First-principles data

* TaMo [#65]: DFT-r2SCAN density of states within about 0.2 eV of the Fermi level 0.662 states/eV per atom, mean Fermi velocity 7.012 10⁵ m/s
* SnBiSbTe4 [R3m]: r²SCAN+rVV10 calculated widest gap near the Fermi level 0.398 eV, calculated gap between filled and empty levels 0.398 eV
* TaNb [P21/m]: vdW-DF-C09 (remark: doubtful: it includes the strain energy of another functional's geometry) energy of formation 0.00 eV/atom
* ZnSiN2 (zinc silicon nitride) [#160], (11-20) surface, film thickness 7.6 Å: SevenNet-l3i5+D3(BJ) (machine-learned potential) surface energy 1.55 J/m2